crystal; space group; case; theory; remark; cell spin magnetic moment [μB]; maximum local spin moment [μB]
orthorhombic Li2BrCl; Imma, no. 74; Se-for-Br substitution (site 1 of 2), 1 in 8; WC; -; 1; 0.664
SiGe5N8; Pm; neutral Ge vacancy (site 3 of 5), 28-atom cell; DFT (r2SCAN); -; 4; 0.708
trigonal Mg3Cd3SeTe5; P3m1, no. 156; Sb-for-Mg substitution (site 2 of 3), 1 in 9; DFT (PBEsol); doubtful: the moment doesn't fit the electron count, so bands are partly filled on this k-mesh; 0.779; 0.174
hexagonal Ge3Si3N8; P-6, no. 174; B-for-Si substitution, 1 in 6; PBE+D3(BJ); doubtful: the moment doesn't fit the electron count, so bands are partly filled on this k-mesh; 0.852; 0.125
MgCdTe2; P-4m2; In substituting for Cd, 12.5% In; DFT (PBEsol); -; 0.921; 0.193
trigonal TiPBr; P3m1, no. 156; Si-for-P substitution, 1 in 9; r2SCAN+D3(BJ); -; 1; 0.169
orthorhombic HfTiO4; Pmc2_1, no. 26; neutral missing Ti atom, 24-atom cell; DFT (PBEsol); -; 2; 0.697
tetragonal MgZnO2; P-4m2, no. 115; Cu-for-Mg substitution, 1 in 8; DFT (r2SCAN); -; 1; 0.659
cubic Al3InP4; P-43m, no. 215; neutral P interstitial, 32-atom cell; DFT (PBE); doubtful: the moment doesn't fit the electron count, so bands are partly filled on this k-mesh; 0.785; 0.059
tetragonal Ba2ZrHfO6; P4/mmm, no. 123; neutral missing Ba atom, 30-atom cell; DFT (PBE); doubtful; 0.258; 0.024
HT-LiCoO2; -; neutral missing Li atom, 28-atom cell; DFT (PBEsol); -; 1; 0.125
GaAlP2; P-4m2; neutral P vacancy, 32-atom cell; PBE+D3; doubtful; 0.478; 0.126
cubic perovskite CsCdF3; -; neutral missing Cd atom, 40-atom cell; DFT (PBE); doubtful: the moment doesn't fit the electron count, so bands are partly filled on this k-mesh; 0.750; 0.036
orthorhombic Zr3HfO8; Amm2, no. 38; neutral Li interstitial defect, 24-atom cell; mBJ; -; 1; 0.159
orthorhombic Zr2TiSnN4Cl4; Fmm2, no. 42; Sb-for-Zr substitution, 1 in 6; vdW-DF-C09; doubtful; 0.199; 0.039
HfO2; P42/nmc; Ta substituting for Hf, 1 in 8; DFT (PBE); -; 0.999; 0.688
ZnAl2O4 spinel; Fd-3m; neutral H interstitial, 28-atom cell; DFT (PBE); -; 1; 0.283
PbSi5C6; P3m1; neutral C vacancy (site 3 of 6), 36-atom cell; WC; doubtful; 0.133; 0.010
CaAuAs; P63/mmc; neutral As vacancy, 24-atom cell; DFT (PBE); doubtful: the moment doesn't fit the electron count, so bands are partly filled on this k-mesh; 0.618; 0.068
tetragonal WO3; P-42_1m, no. 113; N-for-O substitution (next to 1 W), 4.17% N; DFT (PBEsol); -; 1; 0.439
rhombohedral NaLiTa2O6; R3, no. 146; neutral missing Ta atom (site 1 of 2), 40-atom cell; DFT (PBE); doubtful: the moment doesn't fit the electron count, so bands are partly filled on this k-mesh; 3.928; 0.530
AgPS3; C2/m; neutral S-on-Ag antisite, 30-atom cell; MS2; -; 1; 0.212
orthorhombic YSc2InN4; Pmmm, no. 47; C-for-N substitution (next to 2 In, 2 Sc and 2 Y), 1 in 16; AM05; doubtful: the moment doesn't fit the electron count, so bands are partly filled on this k-mesh; 0.615; 0.119
beta-Si3N4; P63/m; C substituting for N (site 2 of 2), 1 in 16; DFT (LDA); -; 1; 0.703